Compound  Space group  Functional  Plasma frequency [eV]  r.m.s. Fermi speed [×10⁵ m/s]  ρ·λ [×10⁻¹⁶ Ω m²]  Minimum plasma frequency [eV]  ħω_p (max) [eV]  Resistivity scaling figure of merit ρλ for the best axis [×10⁻¹⁶ Ω m²]
Fe3NiAs4  No. 6  r2SCAN meta-GGA  2.14  3.34  39.7  1.82  2.37  33.7